ErCo₃Si₂ (space group No. 74) by r²SCAN, Reuss's bound at 300 K → r2SCAN-calculated K_Reuss at 300 K 179.7 GPa
Dy₂Pt₄Ga₃ (space group No. 64) by r²SCAN, Reuss's bound at 300 K → r2SCAN-calculated K_Reuss at 300 K 141.2 GPa
LaThP₂ (space group No. 166) by r²SCAN, Reuss's bound at 300 K → r2SCAN-calculated K_Reuss at 300 K 92.1 GPa
CoNiBeSi (space group No. 131) by r²SCAN, Reuss's bound at 300 K → r2SCAN-calculated K_Reuss at 300 K 209.7 GPa